DFT results

| Compound | Space group | System | Functional | Electronic density of states near the Fermi level (within about 0.4 eV) [states/eV per atom] |
|---|---|---|---|---|
| Sc₈As₃Te₃Se | R-3m | neutral Te vacancy (VTe), 30 atoms/cell | DFT-PBEsol | 0.586 |